{"formula": "bare Ru(0001)", "case": "reaction AlMe3 → C3H8Al* + H* (by C-H scission; AlMe3 = trimethylaluminium) at a full inhibitor layer of aniline (bound by aniline → C6H6N* + ½ H2; 1.9 per nm²), 1.57 nm² cell, gas at 10 Pa", "xc": "transition-state theory on r²SCAN+rVV10", "remark": "not checked against measurements; an unconfirmed saddle; assumes that the H is carried off; other bonds change too; with estimated vibrations", "log10 of the net rate per site in s⁻¹ at 150 °C, ignoring competing reactions": 4.5, "log10 of the net rate per site in s⁻¹ at 250 °C, ignoring competing reactions": 4.4, "log10 of the net rate per site in s⁻¹ at 350 °C, ignoring competing reactions": 4.4}
{"formula": "methyl-terminated amorphous SiO2 with residual OH (2.8 Si-CH3 and 1.4 OH per nm²), a model of SiOCH", "case": "reaction Ru(C6H6)(chd) → Ru(C6H6)* + chd (with further changes of bonds; Ru(C6H6)(chd) = (benzene)(1,3-cyclohexadiene)ruthenium), 1.45 nm² surface unit cell, gas-phase pressure of 10 Pa", "xc": "transition-state theory on HSE06-D3(BJ)//r²SCAN+rVV10", "remark": "r2SCAN+rVV10 missed its lab check on sticking probabilities; a lower path may exist; one patch of a glass that a learned potential made; other bonds change too; the adsorbed product is no minimum; the slab may have a lower form; with estimated vibrations", "log10 of the net rate per site in s⁻¹ at 150 °C, ignoring competing reactions": -19.1, "log10 of the net rate per site in s⁻¹ at 250 °C, ignoring competing reactions": -15.9, "log10 of the net rate per site in s⁻¹ at 350 °C, ignoring competing reactions": -13.7, "log10 of the net rate per site in s⁻¹ at 450 °C, ignoring competing reactions": -12.1}
{"formula": "a-Al2O3 with a surface OH coverage of 7.2 per nm²", "case": "reaction O-H* + Ru(tmm)(CO)3 → O-Ru(CO)3(tmm·H)* (Ru(tmm)(CO)3 = tricarbonyl(trimethylenemethane)ruthenium) at a full inhibitor layer of butylphosphonic acid (bound by BuPO3H2 + OH* → PC4H10O3* + H2O; 5.4 per nm²), 1.11 nm² surface unit cell, gas-phase pressure of 10 Pa", "xc": "transition-state theory on optB88-vdW//r²SCAN+rVV10", "remark": "not checked against measurements; a structure isn't fully relaxed; from a constrained structure, not a true saddle; one patch of a glass that a learned potential made; the final products' energy is unknown; the reference layer relaxed to a lower form; the slab has a lower form; with estimated vibrations", "log10 of the net rate per site in s⁻¹ at 150 °C, ignoring competing reactions": -158.9, "log10 of the net rate per site in s⁻¹ at 250 °C, ignoring competing reactions": -128.8, "log10 of the net rate per site in s⁻¹ at 350 °C, ignoring competing reactions": -108.4}
{"formula": "SiC (4H polytype, (0001) surface, one OH bound to each top Si)", "case": "reaction O-H* + HfCl4 → O-HfCl3* + HCl, 0.98 nm² surface unit cell, gas-phase pressure of 10 Pa", "xc": "transition-state theory on rev-vdW-DF2//r²SCAN+rVV10", "remark": "this method missed its lab check on sticking probabilities; an unconfirmed saddle; on the hexagonally stacked one of this polytype's two terraces; with estimated vibrations", "log10 of the net rate per site in s⁻¹ at 150 °C, ignoring competing reactions": 4.1, "log10 of the net rate per site in s⁻¹ at 250 °C, ignoring competing reactions": 4.0, "log10 of the net rate per site in s⁻¹ at 350 °C, ignoring competing reactions": 3.6, "log10 of the net rate per site in s⁻¹ at 450 °C, ignoring competing reactions": 3.2}
{"formula": "clean Cu(111)", "case": "reaction RuO4 → RuO3* + O* at a full inhibitor layer of ethanol (bound by EtOH → C2H5O* + ½ H2; 4.7 per nm²), 1.48 nm² surface unit cell, gas-phase pressure of 10 Pa", "xc": "transition-state theory on optB88-vdW//r²SCAN+rVV10", "remark": "not checked against measurements; from a constrained structure, not a true saddle; the inhibitors move aside, over an unknown barrier; the product can fall back, so it assumes a further step that takes 1 s; with estimated vibrations", "log10 of the net rate per site in s⁻¹ at 150 °C, ignoring competing reactions": -2.9, "log10 of the net rate per site in s⁻¹ at 250 °C, ignoring competing reactions": -2.2, "log10 of the net rate per site in s⁻¹ at 350 °C, ignoring competing reactions": -1.7}
{"formula": "amorphous Si3N4 with 4.3 NH2 and 4.3 NH per 100 Å² of surface", "case": "reaction [C7H5O2]* + HfCl4 → Cl* + [C7H5O2]HfCl3 at a full inhibitor layer of benzoic acid (bound by PhCOOH + NH2* → C7H5O2* + NH3; 4.3 per nm²), less one molecule per cell,, 1.16 nm² surface unit cell, gas-phase pressure of 10 Pa", "xc": "transition-state theory on r²SCAN+rVV10", "remark": "not checked against measurements; its edge-sharing tetrahedra may be unusually reactive; one patch of a glass that a learned potential made; the slab has a lower form; with estimated vibrations", "log10 of the net rate per site in s⁻¹ at 150 °C, ignoring competing reactions": -17.5, "log10 of the net rate per site in s⁻¹ at 250 °C, ignoring competing reactions": -14.5, "log10 of the net rate per site in s⁻¹ at 350 °C, ignoring competing reactions": -12.5}
{"formula": "pristine TiN(100)", "case": "reaction [CH3S]* + MoCl5 → Cl* + [CH3S]MoCl4 at a full inhibitor layer of methanethiol (bound by MeSH → CH3S* + ½ H2; 6.2 per nm²), 1.78 nm² surface unit cell, gas-phase pressure of 10 Pa", "xc": "transition-state theory on r²SCAN+rVV10", "remark": "not checked against measurements; from a constrained structure, not a true saddle; its electronic state is in doubt; other bonds change too; the adsorbed precursor is ionized, so this holds only at about one per cell; with estimated vibrations", "log10 of the net rate per site in s⁻¹ at 250 °C, ignoring competing reactions": 1.7, "log10 of the net rate per site in s⁻¹ at 400 °C, ignoring competing reactions": 1.8, "log10 of the net rate per site in s⁻¹ at 550 °C, ignoring competing reactions": 1.2}
{"formula": "a-HfO2 with a surface OH coverage of 6.7 per nm²", "case": "reaction [C4H11O3P]* + Ru(tmm)(CO)3 → [C4H11O3P]Ru(tmm)(CO)2* + CO (Ru(tmm)(CO)3 = tricarbonyl(trimethylenemethane)ruthenium) at a full inhibitor layer of butylphosphonic acid (bound by BuPO3H2 + OH* → PC4H10O3* + H2O; 3.3 per nm²), 1.19 nm² surface unit cell, gas-phase pressure of 10 Pa", "xc": "transition-state theory on rev-vdW-DF2//r²SCAN+rVV10", "remark": "not checked against measurements; one patch of a glass that a learned potential made; with estimated vibrations", "log10 of the net rate per site in s⁻¹ at 150 °C, ignoring competing reactions": -23.4, "log10 of the net rate per site in s⁻¹ at 250 °C, ignoring competing reactions": -19.0, "log10 of the net rate per site in s⁻¹ at 350 °C, ignoring competing reactions": -16.0}
{"formula": "a-TiO2 with a surface OH coverage of 4.1 per nm²", "case": "reaction O-H* + Ru(EtCp)2 → O-Ru(EtCp)* + EtCpH (Ru(EtCp)2 = bis(ethylcyclopentadienyl)ruthenium) at a full inhibitor layer of bis(dimethylamino)dimethylsilane (bound by SiMe2(NMe2)2 + H* → SiC4H12N* + C2H7N; 2.0 per nm²), 1.46 nm² surface unit cell, gas-phase pressure of 10 Pa", "xc": "transition-state theory on HSE06-D3(BJ)//r²SCAN+rVV10", "remark": "not checked against measurements; no saddle was found; one patch of a glass that a learned potential made; the products lie above the transition state; with estimated vibrations", "log10 of the net rate per site in s⁻¹ at 150 °C, ignoring competing reactions": -19.5, "log10 of the net rate per site in s⁻¹ at 250 °C, ignoring competing reactions": -15.3, "log10 of the net rate per site in s⁻¹ at 350 °C, ignoring competing reactions": -12.8}
{"formula": "a-Ta2O5 with a surface OH coverage of 4.7 per nm²", "case": "reaction O-H* + Ru(EtCp)2 → O-Ru(EtCp)* + EtCpH (Ru(EtCp)2 = bis(ethylcyclopentadienyl)ruthenium), 1.27 nm² surface unit cell, gas-phase pressure of 10 Pa", "xc": "transition-state theory on ωB97M-V//r²SCAN+rVV10", "remark": "r2SCAN+rVV10 missed its lab check on sticking probabilities; one patch of a glass that a learned potential made; the slab has a lower form", "log10 of the net rate per site in s⁻¹ at 150 °C, ignoring competing reactions": -9.9, "log10 of the net rate per site in s⁻¹ at 250 °C, ignoring competing reactions": -5.6, "log10 of the net rate per site in s⁻¹ at 350 °C, ignoring competing reactions": -4.8, "log10 of the net rate per site in s⁻¹ at 450 °C, ignoring competing reactions": -4.5}
{"formula": "a-MoO3 surface (4.1 OH nm⁻²) representing the native oxide of molybdenum", "case": "reaction [C2H5O]* + Hf(NMe2)4 → NMe2* + [C2H5O]Hf(NMe2)3 (Hf(NMe2)4 = tetrakis(dimethylamido)hafnium) at a full inhibitor layer of ethanol (bound by EtOH + OH* → C2H5O* + H2O; 3.4 per nm²), 1.46 nm² surface unit cell, gas-phase pressure of 10 Pa", "xc": "transition-state theory on HSE06-D3(BJ)//r²SCAN+rVV10", "remark": "not checked against measurements; from a constrained structure, not a true saddle; one patch of a glass that a learned potential made; with estimated vibrations", "log10 of the net rate per site in s⁻¹ at 150 °C, ignoring competing reactions": 4.1, "log10 of the net rate per site in s⁻¹ at 250 °C, ignoring competing reactions": 4.1, "log10 of the net rate per site in s⁻¹ at 350 °C, ignoring competing reactions": 4.0}
{"formula": "clean W(110)", "case": "reaction Hf(OtBu)4 → Hf(OtBu)3* + OtBu* (Hf(OtBu)4 = tetrakis(tert-butoxo)hafnium) at a full inhibitor layer of (dimethylamino)trimethylsilane (bound by SiMe3(NMe2) → SiC5H14N* + ½ H2; 2.0 per nm²), 1.48 nm² surface unit cell, gas-phase pressure of 10 Pa", "xc": "transition-state theory on optB88-vdW//r²SCAN+rVV10", "remark": "not checked against measurements; from a constrained structure, not a true saddle; the final products' energy is unknown; the inhibitors move aside, over an unknown barrier; with estimated vibrations", "log10 of the net rate per site in s⁻¹ at 150 °C, ignoring competing reactions": -40.9, "log10 of the net rate per site in s⁻¹ at 250 °C, ignoring competing reactions": -34.5, "log10 of the net rate per site in s⁻¹ at 350 °C, ignoring competing reactions": -30.1}
{"formula": "Cu2O(100) slab with 5.6 bridge-bonded OH per nm² (native Cu oxide model)", "case": "reaction C3H9OSi* + H2 → C3H10OSi + H* at a full inhibitor layer of (dimethylamino)trimethylsilane (bound by SiMe3(NMe2) + H* → SiC3H9* + C2H7N; 2.8 per nm²), 1.43 nm² surface unit cell, gas-phase pressure of 10 Pa", "xc": "transition-state theory on r²SCAN+rVV10", "remark": "this method missed its lab check on layers' densities and losses; a higher saddle may lie on the way", "log10 of the net rate per site in s⁻¹ at 150 °C, ignoring competing reactions": -8.0, "log10 of the net rate per site in s⁻¹ at 250 °C, ignoring competing reactions": -5.9, "log10 of the net rate per site in s⁻¹ at 350 °C, ignoring competing reactions": -4.5, "log10 of the net rate per site in s⁻¹ at 450 °C, ignoring competing reactions": -3.4}